Calculated properties

SrCaNBr in P-3m1, no. 164, on the lattice of SrCaNI
functional: SG4
lowest optical-branch frequency at the BZ center (negative for an imaginary mode): 36.76 1/cm
direction-averaged optical dielectric constant: 5.053
n∞ (orientational average): 2.248
birefringence Δn (ne − no): -0.048

MgSnO3 in P21/m
functional: r²SCAN+D3(BJ)
unit-cell edge length a: 5.694 Å
unit cell dimension b: 3.232 Å
lattice parameter c: 7.764 Å
density ρ: 4.679 g/cm^3
avg. NN distance rNN: 1.966 Å
cell angle beta (conventional cell): 108.4 degrees

Sc3Au2Rh in P4/mmm, no. 123
functional: SevenNet-0 (machine-learned potential)
isotropic shear modulus μ (Hill approximation): 14.57 GPa
Hill Young's modulus EH: 41.91 GPa
single-crystal elastic constant C11: 121.0 GPa
single-crystal elastic constant C12: 104.4 GPa
single-crystal elastic constant C13: 111.1 GPa
single-crystal elastic constant C33: 133.2 GPa

SrAl2Bi2 in P6_3/mmc, no. 194
functional: PET-OMAD-S (machine-learned potential)
atomic volume: 31.5 Å³/atom

HfTaNb in I4mm, no. 107
functional: PBEsol
single-crystal elastic constant C13: 115.9 GPa
single-crystal elastic constant C33: 221.2 GPa
single-crystal elastic constant C44: 38.57 GPa
unscreened plasma energy averaged over polarisation directions: 5.802 eV
ab-plane unscreened plasma frequency: 6.314 eV
free-carrier plasma energy in the c direction: 4.611 eV

Sc4PdAg in Cmmm, no. 65
functional: PBEsol
atomic volume: 20.4 Å³/atom

Sr2PtPd3 in R-3m, +1.6% biaxial strain in the (10-10) plane, other dimensions held
functional: HSE06
density of states within about 0.2 eV of the Fermi energy: 0.301 states/eV per atom
total energy per atom referenced to zero strain: 6.650 meV per atom
half-trace of the in-plane stress tensor (compression negative): 3.135 GPa

Ba2Zn2SiAl in P-6m2, no. 187
functional: PBEsol
atomic volume: 27.2 Å³/atom